First-principles data

monoclinic BaPd5Au7 (C2, monoclinic) was studied in r²SCAN, where its unit-cell parameter a equals 10.85 Å, its b equals 9.339 Å and its length of lattice vector c equals 5.508 Å.
Within LDA (VWN), a Ca-on-Y substitution (Ca_Y) in cubic YPb3 (Pm-3m, cubic) (with 25% calcium) is found to have a density of states within about 0.4 eV of the Fermi energy of 0.548 states/eV per atom.
Within PBEsol, a Pt-on-Rh substitution (Pt_Rh) in cubic MgScRhZn (F-43m, cubic) (substituted fraction x = 1/8) is found to have an energy of substitution of -0.93 eV.
Within r2SCAN+rVV10, SrPtZn (P-6m2) is found to have a density of states within about 0.2 eV of the Fermi energy of 0.342 states/eV per atom and an average vF of 7.458 10⁵ m/s.
A neutral Ta-on-Nb antisite (site 3 of 4) in Ta4Nb4AsP7 (Cm) (32-atom cell) was studied in r²SCAN, where its average displacement of first-nearest-neighbor atoms away from the defect site equals -0.004 Å and its maximum host-atom displacement Δr_max equals 0.006 Å.
A (0001)-oriented surface of rhombohedral Ti2W3 (R-3m, rhombohedral) (9.1 Å thick) was studied in TM, where its electron work function equals 3.58 eV.
Within PBEsol, hexagonal CaAuSb (P6_3mc, hexagonal) (remark: without LO-TO splitting) is found to have a highest optical phonon frequency at Γ of 218 cm^-1.
Within r²SCAN, a Na-on-Ca substitution (Na_Ca) in tetragonal Sr4CaO5 (I4/m, tetragonal) (substituted fraction x = 1/4) is found to have an energy of substitution of 4.62 eV.
Within r2SCAN+SOC, a neutral vacant Bi site (Va_Bi) in tetragonal La2AgBi (P4/mmm, tetragonal) (vs. pure elements, 32 atoms/cell) (remark: doubtful: it includes the strain energy of another functional's geometry) is found to have an energy of formation of 2.87 eV.
Within r2SCAN+D3(BJ), Al substituting for Se (site 1 of 2) in ε-InSe (P-6m2) (1 in 16) is found to have a unit-cell parameter a of 4.056 Å, a length of lattice vector c of 16.33 Å, an average distance from the dopant site to its 3 nearest neighbors of 2.686 Å and a relative variation of the volume per atom of -1.635 %.
Within PBEsol, SrLa2Sn2 (P4/mbm) is found to have a frequency of the lowest Γ-point optical mode (negative values denote imaginary frequencies) of 15.93 cm^-1.
Within BEEF-vdW, a (10-10)-oriented surface of hexagonal Sc3Ir2In3 (P-62m, hexagonal) (6.4 Å thick) is found to have a density of states within about 0.2 eV of the Fermi energy of 0.851 states/eV per atom.
A (100)-oriented surface of monoclinic Mg3La2Pd2 (C2/m, monoclinic) (4.8 Å thick) was studied in rev-vdW-DF2, where its electron work function equals 2.73 eV.
Within r²SCAN, a neutral Ga vacancy (next to 1 N) in Ga5NAs4 (Imm2) (30-atom cell) (remark: doubtful: the result may have an error that comes from the set-up or the analysis) is found to have an average displacement of first-nearest-neighbor atoms away from the defect site of 0.281 Å.
Within vdW-DF-cx, a (001)-oriented surface of monoclinic InTaO4 (C2/m, monoclinic) (6.6 Å thick) is found to have an E_vac − E_VBM of 8.09 eV.
Within HSE06, trigonal ZrTiWTe6 (P312, trigonal) (remark: doubtful: it includes the strain energy of another functional's geometry) is found to have an energy relative to the composition-weighted average of ZrTi2Te6 and ZrW2Te6 in their P-31m forms of 22.75 meV atom⁻¹.
Within HSE06, monoclinic Ni2Ge3O8 (C2/m, monoclinic) is found to have a theoretical VBM–CBM gap of 4.05 eV.
Within r²SCAN, the (001) surface of YRuSn2 (Cmcm) (7.4 Å film) is found to have a density of states within about 0.2 eV of the Fermi energy of 0.551 states/eV per atom.
Within r²SCAN, the (100) surface of RbMgAgTe2 (I-4m2) (11.2 Å film) is found to have a specific surface energy of 0.45 J/m^2.
A neutral vacant Hf site (Va_Hf) in trigonal HfZr3Sb2P2 (P3m1, trigonal) (vs. pure elements, 32 atoms/cell) was studied in HSE06 (remark: doubtful: it includes the strain energy of another functional's geometry), where its energy of formation equals 3.62 eV.
A neutral Pt-on-Ru antisite defect (Pt_Ru) (site 2 of 4) in rhombohedral Ti2Ru4PtAl3 (R3m, rhombohedral) (vs. pure elements, 30 atoms/cell) was studied in PBEsol, where its energy of formation equals -0.95 eV.
A Ni-on-Mn substitution (Ni_Mn) in monoclinic Rb2MnF4 (C2/m, monoclinic) (substituted fraction x = 1/4) was studied in r²SCAN, where its energy of substitution equals 1.87 eV.
A Cu-on-Mn substitution (Cu_Mn) in hexagonal MnIr3 (P-6m2, hexagonal) (substituted fraction x = 1/9) was studied in SevenNet-0 (machine-learned potential), where its energy of substitution equals 1.12 eV.
Within r2SCAN+rVV10, a neutral O vacancy (next to 1 H) in H2CuFe2As2O10 (P-1) (34-atom cell) (remark: not the ground state; doubtful: the cells may be in different spin or electronic states, so their differences needn't come from the stated change) is found to have a total spin magnetic moment of the cell of 20 μ_B.
hexagonal Pd3Ni3Ge2Si (P-62m, hexagonal) was studied in HSE06 (remark: doubtful: it includes the strain energy of another functional's geometry), where its enthalpy of formation equals -0.63 eV atom⁻¹.
Within r2SCAN+rVV10, neutral interstitial Ca (Ca_i) in tetragonal Ca8PdAu5 (I-4, tetragonal) (28-atom simulation cell) is found to have a density of states within about 0.4 eV of the Fermi energy of 0.539 states/eV per atom.
A (11-20)-oriented surface of rhombohedral CoPtNi5 (R3m, rhombohedral) (3.8 Å thick) was studied in r²SCAN, where its electron work function equals 4.54 eV.
A Sb-on-P substitution (Sb_P) (8-fold site) in orthorhombic Sr2HgP2 (Cmc2_1, orthorhombic) (substituted fraction x = 1/12) was studied in r²SCAN, where its energy of substitution equals 0.31 eV.
A neutral vacant K site (Va_K) (site 2 of 2) in monoclinic CsRbK2Cl4 (P2/m, monoclinic) (vs. pure elements, 32 atoms/cell) was studied in r²SCAN, where its energy of formation equals 5.89 eV.
Within optB86b-vdW, Ta2W3S10 (P1) is found to have a density of states within about 0.4 eV of the Fermi energy of 0.335 states/eV per atom.
A neutral vacant Mg site (Va_Mg) (site 1 of 3) in monoclinic Mg5Rh6Bi (C2/m, monoclinic) (36-atom simulation cell) was studied in vdW-DF-C09, where its density of states within about 0.4 eV of the Fermi energy equals 0.504 states/eV per atom.
Within SCAN+rVV10, a Be-on-Ga substitution (Be_Ga) (4-fold site) in monoclinic Ga2O3 (substituted fraction x = 1/16) is found to have a total spin magnetic moment of the cell of 1 μ_B and a largest local spin magnetic moment μ_spin of 0.638 μ_B.